Computed values

We ran r2SCAN with HSE06 band edges on the Bi_Rb defect in RbBiCr4O14 in P2_1/c (in equilibrium with the phases into which the crystal would decompose) (remark: further charges may be stable) and found that its E_f(q = +2, EF = E_VBM) is -3.02 eV and its E_f(q = +1, EF = E_VBM) is -0.81 eV.

When the O_N defect in LiSr2(CN2)Br3 in Fd-3m is calculated with DD-RSH-CAM (remark: further charges may be stable), the transition level (+/-) above Ev is 4.81 eV and the transition level (+/-) below Ec is 1.90 eV.

We ran r²SCAN on the MgHf2O5(001) surface in Cmcm (terminated by MgO over O and, on the other side, terminated by O over HfO) and found that its surface energy γ̄ (mean of top and bottom surfaces) is 1.18 J/m2, its energy of the lowest unoccupied surface state below the CBM is 0.66 eV and its isotropic part of the mean tensile surface stress is 0.0 N/m.

We ran r²SCAN on a random alloy of Hf1.25Sc3.75Ga3 in P63/mcm and found that its enthalpy of formation is -0.57 eV atom⁻¹.

When the Sc8C3N(01-12) surface in R-3m (terminated by Sc4CN over Sc4C2 and, on the other side, terminated by Sc4C2 over Sc4CN) is calculated with r²SCAN, the surface energy γ̄ (mean of top and bottom surfaces) is 1.23 J/m2 and the isotropic part of the mean tensile surface stress is 1.5 N/m.

We ran r²SCAN on the (111) surface of Ni2NbAl in Fm-3m (ending in Ni over Nb) and found that its work function φ is 4.61 eV.

When the double perovskite Sr2ScSbO6(10-1) surface in P2_1/c (terminated by O over O and O, from the bulk band edges) is calculated with r²SCAN, the IP is 6.69 eV.

We ran r2SCAN with HSE06 band edges on Sb on Sn's site in Cu2BeSnS4 in I-42m (in the growth that favours it most) and found that its midgap formation energy is 0.94 eV.

We ran r2SCAN with HSE06 band edges on the O_i defect in ordered Mg0.125Zn0.875O in P3m1 (remark: further charges may be stable) and found that its donor level (+/0) above Ev is 0.79 eV, its donor ionization energy (+/0) is 2.02 eV, its transition level (0/2-) above Ev is 2.51 eV and its transition level (0/2-) below Ec is 0.30 eV.

We ran r2SCAN+rVV10 on HfSnTe4 in Cmc2_1 and found that its energy above the ground-state hull is 22 meV atom⁻¹, its energy of cohesion is 3.93 eV atom⁻¹, its density ρ is 7.05 g/cm^3 and its formation enthalpy with spin-orbit coupling is -0.560 eV atom⁻¹.

When ScTi3N4 in Cmmm is calculated with r²SCAN, the calculated energy band gap is 0.00 eV.

When the C_P defect in PtSi3P2 in P1 (site 1a at 0.94 0.56 0.6, in the growth that favours it most) is calculated with r2SCAN with HSE06 band edges, the midgap formation energy is 1.77 eV.